Computed values

With DFT (r2SCAN), we obtain for orthorhombic Tb₃ReB₇ [Cmcm, no. 63] a formation energy per atom of -0.67 eV/atom.

With HSE06, on the structure from r2SCAN+rVV10, of the electrons alone, at long wavelengths, we obtain for orthorhombic Cs₂Pd₃S₄ [Fmmm, no. 69] an optical birefringence from the HSE06 hybrid functional of 0.487 and a refractive index n (HSE06) of 2.368.

With r2SCAN, with independent particles, we obtain for double perovskite LiLa₂RuO₆ (gap: own, wavelength: 365, period: 100, width: 30, height: 150) an index of refraction of the film at 365 nm of 2.27 and a film k at 365 nm of 0.79.

With the Bethe-Salpeter equation (on r2SCAN's bands), we obtain for SrIn2O4 [Pnma] an Eb^BSE (lowest singlet exciton) of 0.228 eV, an energy difference ΔE between the first non-dark singlet state and the lowest singlet state of 172 meV and an energy separation from S1 to the first bright excitonic state of 190 meV.

With r2SCAN+rVV10, we obtain for tetragonal Cu₂BeSiS₄ [I4̄, no. 82] a maximum directional lattice thermal conductivity at room temperature from the Boltzmann transport equation with r2SCAN of 8.50 W m-1 K-1.

Calculations on defect chalcopyrite CdAl2Se4 [I-4] with PBEsol, with the gap widened to HSE06's yield a high-frequency dielectric constant with the band gap corrected to the HSE06 value of 5.5 and a static dielectric constant ε0 with a scissor correction to the HSE06 gap of 8.3.

Calculations on monoclinic Cu₂ZnSiTe₂S₂ [C2, no. 5] with DFT (r2SCAN) yield a maximum directional lattice thermal conductivity at room temperature from the Boltzmann transport equation with r2SCAN of 5.91 W m-1 K-1.

With DFT (r2SCAN), we obtain for orthorhombic Mn₂CoGe [Imm2, no. 44] a B0 of 115 GPa.

Calculations on cubic Ti₂NbSn [Fm3̄m, no. 225] with DFT (PBEsol) yield a B0 of 146 GPa.

Calculations on monoclinic SnPN₃ [P2₁, no. 4] with DFT (r2SCAN) yield a B0 of 78 GPa.

Calculations on orthorhombic Li₂HfO₃ [Cmmm, no. 65] (temperature: 300, mass of: Li, mass: 39.1) with Boltzmann equation in the hybrid HSE06, with Li's mass set to 39.1 yield a relative coherence contribution to the lattice thermal conductivity at room temperature (BTE, HSE06, mass of one element modified) of 5.15 %, a four-phonon scattering fraction for heat-carrying phonons at room temperature (BTE, HSE06, one element's mass changed) of 17.6 %, a Λ50% of κL accumulation (300 K, BTE, HSE06, one element's mass changed) of 47.7 nm, an a-axis lattice thermal conductivity at room temperature (BTE, HSE06, atomic mass of one element modified) of 9.27 W m-1 K-1, a κph,b (300 K, HSE06 BTE, modified mass for one atomic species) of 3.93 W m-1 K-1 and a HSE06 phonon thermal conductivity in the c direction at room temperature from the Boltzmann transport equation with the mass of one atomic species changed of 8.51 W m-1 K-1.

With strained cells' levels (r2SCAN, without spin-orbit coupling), we obtain for monoclinic Cd₂Zn₂Te₃Se [C2, no. 5] an electron deformation potential of 5.6 eV.

With DFT (r2SCAN), we obtain for tetragonal LiMgBN₂ [I4̄m2, no. 119] a calculated density of 1.85 g/cm^3, an E_hull (compound itself excluded from the hull) of -22 meV per atom and a cohesion energy of 4.89 eV/atom. Experimentally, LiMgBN2 (tetragonal) has a density of 1.81 g/cm³ (X-ray density).

Calculations on hexagonal Sr(SeH)I [P6₃mc, no. 186] with an optimally tuned hybrid (PBE-based) yield a tuned SR EXX fraction of 43.7 % and a spread of the Wannier function used for tuning of 2.31 Å².

Calculations on orthorhombic CdInCrS₄ [Imma, no. 74] with DFT (r2SCAN) (remark: without LO-TO splitting) yield a highest optical phonon frequency at Γ of 369 cm^-1.

Calculations on trigonal MgSc₂S₃ [P3̄m1, no. 164] with r2SCAN, for the best-conducting or the mean polarisation yield a lowest plasmon excitation energy (polarization-averaged or polarized along the best-conducting direction) of 2.47 eV.

Calculations on monoclinic In₂Te₂S [Cc, no. 9] (temperature: 300) with Boltzmann equation in the hybrid HSE06 yield an average lattice thermal conductivity at room temperature (HSE06) of 2.39 W m-1 K-1, a lowest directional lattice thermal conductivity at room temperature from the Boltzmann transport equation with HSE06 of 1.99 W m-1 K-1, a κph anisotropy ratio (max/min, 300 K, HSE06-BTE) of 1.60, an average phonon linewidth-to-frequency ratio at room temperature from the Boltzmann transport equation with HSE06 of 1.98 % and a HSE06 BTE fraction of phonon thermal conductivity arising from intermode tunneling at room temperature of 2.36 %.

Calculations on monoclinic HfNi₂B₂ [C2/c, no. 15] with DFT (r2SCAN) yield a width of the photon-energy range with indefinite permittivity of 0.00 eV, a chroma of 5, a CIE L* of 79, a color coordinate a* of 1, a CIE b* of 5 and a minimum plasma frequency over polarization directions of 2.61 eV.

Calculations on monoclinic Ba₅Bi₂O₂ [C2/m, no. 12] with hybrid DFT (HSE06) (remark: without spin-orbit coupling) yield a computed E_gap of 0.22 eV.

Calculations on monoclinic GaCrO₃ [C2/c, no. 15] with r2SCAN+U yield a volume per atom of 11.4 Å³ per atom.

Calculations on trigonal Sc₄In₂O₉ [P3̄c1, no. 165] with Boltzmann equation in the hybrid HSE06 yield a HSE06 BTE fraction of phonon thermal conductivity arising from intermode tunneling at room temperature of 6.00 %, a κph anisotropy ratio (max/min, 300 K, HSE06-BTE) of 1.07, a lowest directional lattice thermal conductivity at room temperature from the Boltzmann transport equation with HSE06 of 9.04 W m-1 K-1, an average phonon linewidth-to-frequency ratio at room temperature from the Boltzmann transport equation with HSE06 of 1.70 % and an average lattice thermal conductivity at room temperature (HSE06) of 9.3 W m-1 K-1.

With r2SCAN, for the best-conducting or the mean polarisation, we obtain for fluorite-type CoSi₂ (remark: above a zero of ε1 at 1.92 eV that is too damped to count) a lowest plasmon excitation energy (polarization-averaged or polarized along the best-conducting direction) of 21.20 eV.

With Boltzmann equation in the hybrid HSE06, we obtain for rhombohedral CdAl₄As₄Se [R3m, no. 160] (temperature: 300, grain: 1) an average κL at room temperature (HSE06, BTE) of 16.52 W m-1 K-1, a lowest directional lattice thermal conductivity at room temperature from the Boltzmann transport equation with HSE06 of 5.79 W m-1 K-1, a κph anisotropy ratio (max/min, 300 K, HSE06-BTE) of 3.78, an average phonon linewidth-to-frequency ratio at room temperature from the Boltzmann transport equation with HSE06 of 0.57 %, a HSE06 BTE fraction of phonon thermal conductivity arising from intermode tunneling at room temperature of 0.56 % and a direction-averaged κL for 1 nm grains at room temperature from the HSE06 phonon BTE of 0.613 W m-1 K-1.

With r2SCAN, harmonic, we obtain for orthorhombic BaY₂O₄ [Pnma, no. 62] (element: Ba) a lowest optical phonon frequency ω_opt(Γ) in r2SCAN (< 0 if imaginary) of 56 cm^-1, a r2SCAN wavenumber of the highest optical mode at Γ excluding the non-analytical term of 573 cm^-1, a r2SCAN frequency of the softest cell-doubling mode (imaginary shown as negative) of 41 cm^-1, a r2SCAN most negative phonon frequency (0 if no imaginary modes) of 0 cm^-1, a highest frequency in the r²SCAN phonon dispersion of 583 cm^-1 and a mean vibrational frequency from the r²SCAN functional of 275 cm^-1.

With HSE06, on the structure from r2SCAN, we obtain for rhombohedral MgInGaO₄ [R3m, no. 160] a high-frequency dielectric constant (HSE06) of 3.50.

With DFT (r2SCAN), we obtain for a rhombohedral HgIn₄P₄S(101̄1) slab [R3m, no. 160] a surface energy of 0.80 J m⁻².

Calculations on monoclinic Sc₃SbSe₂ [C2/c, no. 15] with DFT (PBEsol) yield a volume per atom of 21.2 Å³ per atom.

With DFT (r2SCAN), we obtain for YAl3Ge3 [P63/mmc] a formation energy per atom of -0.32 eV/atom.

Calculations on the (401) surface of BaBi2O4 [C2/m] with DFT (r2SCAN) yield a surface energy of 0.15 J m⁻².

Calculations on Pt2SnBi3 [P21] with r2SCAN+rVV10 yield a rigidity modulus of 25 GPa and a Young's modulus E of 69 GPa.

Calculations on rhombohedral PdTiF₆ [R3̄, no. 148] with DFT (r2SCAN) yield a κ-weighted median phonon MFP (r2SCAN, BTE, 300 K) of 22.5 nm and a four-phonon scattering fraction for heat-carrying modes at room temperature from the Boltzmann transport equation with r2SCAN of 18.0 %.

With DFT (PBEsol), we obtain for monoclinic Sc₂WC₂ [C2/m, no. 12] a magnetic moment per atom of 0.00 Bohr magnetons per atom.